Simulation summary

DFT-r2SCAN gives the recoil ejection of Si from the surface of Si(111), with one CH3 on each top Si atom (kick along the outward normal to the Si atom, which has 4 Si-Si bonds to the surface and lies 3.09 Å below the highest atom, 1.15 nm² cell at 0 K) (remark: this method missed its lab check on differences between elements' cohesive energies) an energy cost of removing a neutral silicon atom with all atomic positions fixed of 9.21 eV.
DFT-r2SCAN predicts that the recoil ejection of SiF3 from the surface of Si0.5Ge0.5(100)-(2×1), with one H on each dimer atom, then modified (H replaced by F: 6.5 per nm²) (T = 0 K, supercell area 1.22 nm², outward normal recoil of the whole SiF₃ species, with its Si atom 0.98 Å deeper than the topmost atom and 1 Si–Ge bond to the surface) (remark: not checked against measurements) has a ΔE for removal of neutral SiF₃ to infinity (all atoms frozen) of 2.83 eV.
r²SCAN+rVV10 on r²SCAN geometries gives the recoil ejection of Si(NH2) from the surface of Si₃N₄(0001) (β phase, NH₂ coverage: 6.0 nm⁻², NH coverage: 6.0 nm⁻²) (center-of-mass impulse on Si(NH₂) along the outward normal, with its Si atom 2.27 Å below the highest atom and 3 Si-N bonds to the substrate, cell area 1.50 nm², T = 0 K) (remark: not checked against measurements) a ΔE for removal of neutral Si(NH₂) to infinity (all atoms frozen) of 13.03 eV.